Calculated properties

[r²SCAN with HSE06 band edges] Ir2S3 in Pbcn, interstitial H (remark: further charges may be stable): (+/0) defect level above the top of the valence band = 1.55 eV, (+/0) defect level below the bottom of the conduction band = 0.23 eV
[DFT (r2SCAN)] (110) B2 CaPd surface, top layer CaPd, then CaPd: azimuthally averaged tensile surface stress = 1.3 N/m
[r²SCAN+rVV10] wurtzite InSb, V_Sb⁰ defect, in the antimony-rich limit: E_f (unrelaxed) = 3.13 eV
[r²SCAN with HSE06 band edges] BaPdTeO₆ in P312, No. 149, V_Pd defect (remark: further charges may be stable): number of unpaired spins in charge state 0 = 0.00, number of unpaired spins in charge state -1 = 1, number of unpaired spins in charge state -2 = 0.00, number of unpaired spins in charge state -3 = 1, number of unpaired spins in charge state -4 = 0.00
[r²SCAN+rVV10 with HSE06 band edges] K₃NbSe₄ in Pnma, No. 62, Ti_Nb defect (remark: further charges may be stable): (0/-) defect level above the top of the valence band = 0.97 eV, (0/-) defect level below the bottom of the conduction band = 1.69 eV
[DFT (r2SCAN)] NbS₀.₂₆₇N₀.₇₃₃ in P-6m2, No. 187, randomly mixed alloy: heat of mixing = 173.2 meV per atom, Ω (regular solution model) = 1.771 eV per shared site, theoretical density = 7.64 g/cm3, deviation from Vegard's law, (V − V_Vegard)/V_Vegard = 1.0 %
[DFT (r2SCAN)] SnB₄O₇ in Pmn2₁, No. 31, excess electron self-trapped as a small polaron (remark: no self-trapped carrier was found): polaron self-trapping energy = 0.00 eV
[DFT (r2SCAN)] (103) SmMn₂Si₂ surface in I4/mmm, No. 139, top layer Mn, then Si: workfunction = 3.82 eV
[DFT (r2SCAN)] (111) half-Heusler MgCuSb surface, top layer a half-occupied layer of Mg, then Cu: workfunction = 3.02 eV
[DFT (r2SCAN)] (010) CaMgSiO₄ olivine surface, top layer a half-occupied layer of Mg, then O, from the bulk band edges: ionization energy = 5.76 eV
[r²SCAN+rVV10] (100) InTe₅ surface in Cm, No. 8, top layer Te, then Te: workfunction = 4.98 eV
[hybrid DFT (HSE06)] CaGe(BO3)2 in R-3, O vacancy (remark: further charges may be stable): (2+/0) defect level above the top of the valence band = 3.78 eV, (2+/0) defect level below the bottom of the conduction band = 2.92 eV, (0/2-) defect level above the top of the valence band = 5.90 eV, (0/2-) defect level below the bottom of the conduction band = 0.80 eV
[hybrid DFT (HSE06)] Si-I, S_Si–Se_Si (remark: shallow levels aren't counted): most positive stable charge state = 2 e, lowest stable charge state = 0 e
[DFT (r2SCAN)] bixbyite In₂O₃, C_O–Ti_In (remark: C_O–Ti_In(+7) has rearranged away from the named sites; the host may rearrange around C_O–Ti_In(+7); C_O–Ti_In(+7) may not be converged; C_O(+6) may not be converged): E_bind (C_O⁶⁺ + Ti_In⁺ -> (C_O–Ti_In)⁷⁺, positive = bound) = -0.87 eV
[r²SCAN with HSE06 band edges] BaMgO₂ in P4/nmm, No. 129, F_O defect, 2c site at fractional coordinates (0.25, 0.25, 0.66), growth optimized for forming this defect: formation energy (EF = Eg/2) = -0.95 eV
[r²SCAN with HSE06 band edges] wurtzite AlAs in P6₃mc, No. 186, V_As defect (remark: further charges may be stable): (3+/+) defect level above the top of the valence band = 0.18 eV, (3+/+) defect level below the bottom of the conduction band = 2.21 eV, (+/0) defect level above the top of the valence band = 1.25 eV, (+/0) defect level below the bottom of the conduction band = 1.14 eV, (0/-) defect level above the top of the valence band = 1.32 eV, (0/-) defect level below the bottom of the conduction band = 1.07 eV